DFT results

## MoRe$_{2}$B (#63)
PBEsol results
resistivity at 300 K of a square wire 8 nm wide: 38.6 μΩ cm

## Ti$_{8}$C$_{3}$N$_{4}$ (#212)
PBEsol results
resistivity at 300 K of a square wire 8 nm wide: 125.0 μΩ cm